Simulation summary

alpha-trisilicon tetranitride, neutral point defect V_N (site 2 of 4), in the nitrogen-rich limit, using a cell of 28 atoms / DFT (PBEsol) (remark: doubtful: it includes the strain energy of another functional's geometry) / formation energy 5.60 eV
TiAl2 (No. 141) / DFT (PBE) (remark: doubtful: it includes the strain energy of another functional's geometry) / formation energy -0.44 eV per atom
In2GaAlO6 (No. 146), point defect Cd_Al, sublattice concentration 1/4 / DFT (PBE) / substitution energy 6.55 eV
CuAl7 (No. 10), neutral point defect C_i, in the aluminum-rich limit, using a cell of 32 atoms / DFT (PBEsol) / formation energy 1.42 eV